Computed values

AlV in P-6m2
functional: DFT (PBEsol)
lattice constant a: 2.730 Å
lattice constant c: 4.376 Å
density: 4.580 g/cm³
mean distance to the nearest neighbour: 2.697 Å
shortest distance from Al to its first shell of neighbours: 2.697 Å
longest distance from Al to its first shell of neighbours: 2.730 Å

Cu6InBi in Pmm2, biaxial ε_∥ = +1.2%, (001) plane
functional: DFT (PBE)
lattice constant a: 4.314 Å
lattice constant b: 5.745 Å
lattice constant c: 5.057 Å
density: 9.341 g/cm³
mean distance to the nearest neighbour: 2.626 Å
shortest distance from In to its first shell of neighbours: 2.786 Å

ordered WTe1.5S0.5, 2D slab
functional: DFT (PBEsol)
lattice constant a: 3.400 Å
lattice constant b: 5.869 Å
mean distance to the nearest neighbour: 2.552 Å
height between the outermost atoms: 3.753 Å

AlB5P6 in Amm2, at p = 0.5 GPa
functional: PBE+D3(BJ)
lattice constant a: 6.727 Å
lattice constant b: 3.275 Å
lattice constant c: 17.48 Å
density: 2.301 g/cm³
mean distance to the nearest neighbour: 1.880 Å
shortest distance from B to its first shell of neighbours: 1.785 Å

ordered GaSe0.875S0.125 in P3m1, biaxial ε_∥ = +0.5%, (0001) plane
functional: PBE+D3(BJ)
lattice constant a: 3.770 Å
lattice constant c: 31.46 Å
density: 4.899 g/cm³
mean distance to the nearest neighbour: 2.452 Å
shortest distance from Ga to its first shell of neighbours: 2.397 Å
longest distance from Ga to its first shell of neighbours: 2.476 Å

SrFe2PbO6 in P4/mmm, at p = 4 GPa
functional: DFT-LDA
lattice constant a: 3.739 Å
lattice constant c: 7.473 Å
density: 7.988 g/cm³
mean distance to the nearest neighbour: 2.019 Å
shortest distance from Sr to its first shell of neighbours: 2.627 Å
longest distance from Sr to its first shell of neighbours: 2.644 Å

CrTiCN in Cm, biaxial ε_∥ = +0.75%, (001) plane
functional: DFT (PBEsol)
lattice constant a: 5.100 Å
lattice constant b: 3.014 Å
lattice constant c: 5.028 Å
density: 5.763 g/cm³
mean distance to the nearest neighbour: 2.060 Å
shortest distance from N to its first shell of neighbours: 2.088 Å

AgCuAu2Sn2 in Cmcm, -1.2% biaxial strain in the (001) plane
functional: DFT (PBE)
lattice constant a: 13.38 Å
lattice constant b: 5.865 Å
lattice constant c: 6.023 Å
density: 11.28 g/cm³
mean distance to the nearest neighbour: 2.745 Å
shortest distance from Sn to its first shell of neighbours: 2.752 Å

α-MoSi2, biaxial ε_∥ = -2%, (110) plane
functional: DFT (PBE)
lattice constant a: 3.195 Å
lattice constant c: 7.713 Å
density: 6.420 g/cm³
mean distance to the nearest neighbour: 2.558 Å
shortest distance from Si to its first shell of neighbours: 2.553 Å
longest distance from Si to its first shell of neighbours: 2.635 Å
experiment: unstrained MoSi2 (C11b, I4/mmm): density 6260 kg/m³; unstrained MoSi2 (tetragonal, I4/mmm): a = 3.197 Å

NbWAs2P2 in Cm, uniaxial strain ∥ [001]: -3%
functional: r2SCAN meta-GGA
lattice constant a: 8.939 Å
lattice constant b: 3.368 Å
lattice constant c: 7.391 Å
density: 8.224 g/cm³
mean distance to the nearest neighbour: 2.516 Å
shortest distance from Nb to its first shell of neighbours: 2.594 Å

CdHg2S3 in Cm, biaxial ε_∥ = -1%, (100) plane
functional: DFT (PBEsol)
lattice constant a: 7.246 Å
lattice constant b: 12.33 Å
lattice constant c: 7.115 Å
density: 6.745 g/cm³
mean distance to the nearest neighbour: 2.526 Å
shortest distance from S to its first shell of neighbours: 2.520 Å

Si4GeC3 in P-43m, uniaxial strain ∥ [111]: +1%
functional: DFT (PBE)
lattice constant a: 4.696 Å
density: 3.545 g/cm³
mean distance to the nearest neighbour: 2.005 Å
shortest distance from Ge to its first shell of neighbours: 2.218 Å
longest distance from Ge to its first shell of neighbours: 2.224 Å
mean transverse strain: -0.166 %